PBEsol on rescaled r2SCAN geometries gives the bound S–vacancy pair, with the vacancy on the N site, in Ta2N in P-31m (energetically preferred site on the N sublattice) (remark: not checked against measurements; the lowest interstitial has a host atom off its site, which may take a high barrier to reach; in the undisturbed crystal it would dissolve less, bind to vacancies more strongly and perhaps move faster) a log10 of the vacancy concentration per host atom required to trap 50% of the S at 100 °C of -34.5, a log10 of the vacancy concentration per host atom required to trap 50% of the S at 400 °C of -19.1 and a log10 of the vacancy concentration per host atom required to trap 50% of the S at 800 °C of -12.0.